With rev-vdW-DF2, we obtain for the band of the bend of OH bonded to Si (mixed with the Si-O stretch of OH bonded to Si; motion of the slab's own bonds; the lower in wavenumber of 2 such; 2 modes per cell) at the reacting site after the step Hf-O-H* + HfCl4 → Hf-O-HfCl3* + HCl (earlier: HfCl4 binds at O-H and loses Cl as HCl, then H2O replaces the grafted group's Cl with OH, releasing HCl (three times)) on α-cristobalite SiO₂(101) slab bearing 4.9 single silanols (≡Si-OH) per square nanometer of surface (supercell cross-section 1.6 nm²) (remark: not checked against measurements; the product may have lower forms) an infrared intensity I⊥ (per cell, field perpendicular to the surface plane) of 52 km/mol. With PBEsol, we obtain for the band of the bend of SiH bonded to three Si (the lower in wavenumber of 2 such; 2 modes per cell) at the reacting site after the step Ge2H6(g) → GeH3* + GeH3* (at two bonded surface atoms (bare Ge and bare Ge)) on otherwise hydrogen-covered silicon (110) face (supercell cross-section 1.3 nm²) (remark: not checked against measurements; the product may have lower forms) an infrared intensity I⊥ (per cell, field perpendicular to the surface plane) of 0.7 km/mol. Calculations on the band of the Si-N stretch of NH bonded to Hf and two Si (one mode per cell) at the reacting site after the step N-H* + Hf(NMe2)4 → N-Hf(NMe2)3* + HNMe2 on amorphous Si₃N₄ surface terminated with 4.3 NH₂ and 4.3 NH groups per nm² (supercell cross-section 1.2 nm²) with PBEsol (remark: not checked against measurements; one small patch, and a learned potential made the glass; the product may have lower forms) yield an infrared intensity I⊥ (per cell, field perpendicular to the surface plane) of 5.8 km/mol. Calculations on the band of the bend of SiH bonded to Hf and two O (mixed with the antisymmetric Hf-O stretch of O bonded to three Hf and Si; wag of H bonded to Hf and Si; one mode per cell) at the reacting site after the step O-H* + SiH3(NSi2H6) → O-SiH3* + disilazane on (1̄11) facet of monoclinic HfO₂ hydroxylated to 2.3 terminal and 2.3 bridging OH sites per nm² (supercell cross-section 1.3 nm²) with PBEsol (remark: not checked against measurements; the product may have lower forms; less sure, as it couples to atoms that were held) yield an infrared intensity I⊥ (per cell, field perpendicular to the surface plane) of 0.2 km/mol.